Calculated properties

| crystal | symmetry | system | method | remark | result |
|---|---|---|---|---|---|
| oxygen vacancy in TiN(001)/m-ZrO₂(010)/TiN(001) stack with oxygen content raised by 5.5 atoms per nm² | - | N = 9.2×10¹³ cm⁻², m-ZrO₂ site coordinated to 3 Zr, 4.6 Å from the electrode's outermost plane at interface 1 | r²SCAN | one site in one model | charge state at the electrode's Fermi level 2 e; number of Bader electrons that the electrode gains from the defect 0.89; shortest distance across the vacancy, Zr-Zr 3.59 Å |
| a-WO₃ with 4.1 OH/nm² (W native oxide model) | - | reaction O-H* + Ru(acac)2(CO)2 → O-Ru(acac)(CO)2* + Hacac (Ru(acac)2(CO)2 = bis(acetylacetonato)dicarbonylruthenium), simulation cell cross-section 1.46 nm² | optB88-vdW//r²SCAN+rVV10 | r2SCAN+rVV10 missed its lab check on barriers; a higher saddle may lie on the way; one patch of a glass that a learned potential made; the saddle covers only part of the step | activation barrier (from the adsorbed state) 0.95 eV; transition-state energy (relative to the separated reactants) -0.55 eV |
| clean TiN(100) surface | - | reaction [C6H6N]* + Zr(NMe2)4 → NMe2* + [C6H6N]Zr(NMe2)3* (Zr(NMe2)4 = tetrakis(dimethylamido)zirconium) at a full inhibitor layer of aniline (bound by aniline → C6H6N* + ½ H2; 4.5 per nm²), less one molecule per cell,, surface cell area 1.78 nm², p = 10 Pa | transition-state theory on r²SCAN+rVV10 | not checked against measurements; a product has no bond to the surface, and might desorb; an unconfirmed saddle; other bonds change too; the product can fall back, so it assumes a further step that takes 1 s; with estimated vibrations | log10 of the net rate per site in s⁻¹, ignoring competing reactions (150 °C) -19.4; log10 of the net rate per site in s⁻¹, ignoring competing reactions (250 °C) -19.7; log10 of the net rate per site in s⁻¹, ignoring competing reactions (350 °C) -19.8 |
| ferroelectric Pca21-phase ZrO₂ with uncompensated V_O (1.56% of O sites) | - | single-domain (001)-oriented film, 0% biaxial strain, Zr₃₂O₆₃ supercell, axis 1 along the long axis, axis 3 along the polarization referenced to fluorite | r²SCAN | not checked against measurements | piezoelectric constant e33 -1.65 C/m²; piezoelectric constant e31 -1.82 C/m²; piezoelectric constant e32 -1.87 C/m²; piezoelectric constant e15 -0.28 C/m²; piezoelectric constant e24 0.73 C/m² |
| dissociation of adsorbed CH₃C(CH)NC(CH₃)(O)O into adsorbed CH₃C(CH)NC(CH₃)O and O on Cu(111) | - | - | r²SCAN+rVV10//rev-vdW-DF2 | not checked against measurements | reaction energy (each species adsorbed separately) -0.71 eV |
| H-terminated Si(111) (one H per surface Si atom) | - | etch step (*Si)Si(OH)3 + H2O(g) → *SiH + Si(OH)4(g) (H2O breaking the last Si-Si back bond; once the site has reacted with 2 H2O), supercell cross-section 1.15 nm² | r²SCAN+rVV10 | not checked against measurements; may include the relief of strain in an etched pit | reaction energy (from the separated reactants to the separated products) -1.39 eV; reaction energy (from the separated reactants to the adsorbed products, before desorption) -1.84 eV; desorption energy of the gaseous product 0.45 eV |
| reduced-density amorphous InGaZnO₄ (ρ = 5.24 g cm⁻³) | - | In atom (bonded to 6 O at 2.06 to 2.34 Å), quenched structure 3, no defects | LAK on r²SCAN geometries | such values missed their lab check, which had only other elements; a learned potential made the glass; the sign means little, as η is near 1 | quadrupole coupling C_Q of ¹¹⁵In 234 MHz |
| polar orthorhombic (Pca21) Hf₀.₅Zr₀.₅O₂ with Mg on 3.12% of the cation sites and compensating vacancies on 1.56% of the O sites | - | (111) film with εxx = εyy = -2% in the film plane, one Zr₁₆Hf₁₅MgO₆₃ SQS supercell, homogeneous reversal via space group Pbcm, O atoms traversing the cation planes | LDA | the same calculation in r2SCAN+rVV10 missed its lab check; real films switch at far lower fields | intrinsic coercive field from the path's steepest slope (forward) 16.8 MV/cm; intrinsic coercive field from the path's steepest slope (backward) 16.0 MV/cm |
| HNMe2 adsorbed on bare α-quartz SiO2(0001), closed by siloxane bridges | - | adsorbed as the whole molecule, 0.70 per square nanometre | RPBE-D3//r²SCAN+rVV10 | not checked against measurements | adsorption energy (negative if bound) -0.33 eV |
| the gas-phase ion-pair formation e⁻ + PH2Et → PH2⁻ + C2H5⁺ + e⁻ | - | - | r²SCAN-D4//ωB97X-D3(BJ) | not checked against measurements | thermochemical threshold energy at 0 K 9.80 eV |
| monoclinic (P21/c) HfO2 with La on 6.25% of the cation sites, Y on 6.25% of the cation sites and compensating vacancies on 3.12% of the O sites | - | stress-free, one quasi-random Hf28La2Y2O62 cell | PBEsol | - | mean static permittivity (at fixed strain) 19.4; lowest principal static permittivity (at fixed strain) 16.7; middle principal static permittivity (at fixed strain) 20.2; highest principal static permittivity (at fixed strain) 21.4 |
| layer of Br adatoms on the Si-terminated (110) surface of Mo₃Si | - | cell cross-section 1.35 nm^2 | r²SCAN+rVV10//rev-vdW-DF2 | not checked against measurements; the surface itself rearranges | mean formation energy per adsorbate (10.3 per nm², against Br2(g)) -1.35 eV |
| Pd grown pseudomorphically on monolayer WSe₂ | - | 2 monolayers | r²SCAN+rVV10 | - | work function 4.94 eV; shortest distance from the first layer to substrate Se 2.53 Å; Bader charge per atom of the first layer 0.03 e; magnitude of the top layer's Hirshfeld spin moment per atom 0.54 μB; top layer's d-band centre relative to the Fermi level -1.59 eV |
| isolated system of one neutral gallium atom and one neutral rubidium atom | - | lowest-lying state found, central collision (b = 0), energy in the centre-of-mass frame | scalar-relativistic r²SCAN | not checked against measurements | distance of closest approach (at 1 eV) 2.286 Å; distance of closest approach (at 3 eV) 2.033 Å; distance of closest approach (at 10 eV) 1.694 Å; distance of closest approach (at 30 eV) 1.386 Å; distance of closest approach (at 100 eV) 1.072 Å; distance of closest approach (at 300 eV) 0.823 Å |
| bare (111)B face of GaAs reconstructed with 2×2 periodicity | - | neutral C atom on As's site, periodic surface cell, 1.66 nm² | r²SCAN+rVV10 | this method missed its lab check | segregation energy from the fifth atomic layer to an adatom's place (negative if favourable) 0.26 eV; segregation energy from the fifth atomic layer to the top atomic layer (a site that bears an adatom) (negative if favourable) 0.11 eV; segregation energy from the fifth atomic layer to the top atomic layer (a threefold site) (negative if favourable) 0.19 eV; segregation energy from the fifth atomic layer to the third atomic layer (negative if favourable) -0.30 eV |
| monoclinic HfO₂ | - | silicon dopant on a hafnium site (Si_Hf), charge 0, C1 symmetry, local vibrational mode: the highest of 2, mainly a stretch of O-Si | PBEsol at r²SCAN's lattice | its lab check passed, but had no case like this | harmonic wavenumber 903 cm-1 |
| bare Cu2O(111) | - | ordered monolayer of the amine C10H6F17N (R-NH2 → RNH2*, R = 1H,1H,2H,2H-perfluorodecyl), 2.15 molecules per nm², 2 per cell | optB88-vdW on rev-vdW-DF2 geometries | this kind of calculation missed its lab check; such changes were mostly too negative; a non-stoichiometric surface may be more stable; includes a rearrangement of the surface | change in work function on coating (the step in the vacuum level, with no band bending) -1.24 eV |
| bare W(110) | - | reaction C4H9* → C4H8 + H* at a full inhibitor layer of butanethiol (bound by BuSH → C4H9* + S* + ½ H2; 2.7 per nm²), 1.48 nm² cell | optB88-vdW//r²SCAN+rVV10 | r2SCAN+rVV10 missed its lab check on layers' densities and losses | activation barrier 0.31 eV; reaction energy (to the adsorbed products) 0.02 eV; reaction energy (to the separated products) 1.07 eV; desorption energy of the gaseous product 1.05 eV |
| gaseous MoSF3 | - | name: trifluorosulfidomolybdenum | B2GP-PLYP-D3(BJ)//ωB97X-D3(BJ) | not checked against measurements | vertical ionization energy 8.46 eV; adiabatic ionization energy 8.23 eV; vertical electron affinity 1.84 eV; adiabatic electron affinity 2.46 eV |
| MgO | Fm-3m, no. 225 | sodium–vacancy defect pair (Na_Mg–V_O), lowest-energy configuration for each charge state | DD-r²SCAN | the supercell may bias an open shell's anisotropy; not checked against measurements | lowest principal value of the elastic dipole (positive if it expands the crystal) (charge 0) 4.0 eV; middle principal value of the elastic dipole (positive if it expands the crystal) (charge 0) 7.8 eV; highest principal value of the elastic dipole (positive if it expands the crystal) (charge 0) 7.8 eV |
| removal of one neutral oxygen atom from a free, rearranged Co(O)H⁺ ion to leave CoH⁺ | - | - | ωB97M-V//ωB97X-D3(BJ) | not checked against measurements; unsure, as CCSD(T) disagrees | dissociation energy at 0 K 5.34 eV |
| amorphous InZnO_x (In/Zn = 2/1) | - | O atom (bonded to 1 In and 3 Zn; 3.85 Å from the defect) at interstitial H (charge +1; as a hydroxyl; nearest metals Zn at 2.3 Å, In at 2.6 Å, In at 2.6 Å, Zn at 2.6 Å and In at 2.9 Å) | r²SCAN | not checked against measurements; a learned potential made the glass; without the cell's charged background, about 0.2 eV higher per unit of positive charge; with the core hole its sign may differ | initial-state O 1s binding-energy shift (relative to its element's mean in the defect-free film) -0.05 eV; initial-state O 1s binding-energy shift (relative to the same atom without the defect) -0.04 eV |
| conversion of surface-bound cyclo[C(CHCH)CCHCHCH] to cyclo[C(CHC)CCHCHCH] by O adatoms, with OH* as co-product, on Rh(211) | - | - | RPBE//rev-vdW-DF2 | - | activation barrier from the separately adsorbed reactants 0.97 eV |
| B2 CuBe | - | - | r²SCAN + Boltzmann transport with electron-phonon scattering | this method missed its lab check | phonon-limited resistivity at 295 K 3.84 μΩ cm; electron mean free path at 295 K, as ρλ over the phonon-limited resistivity 16.5 nm |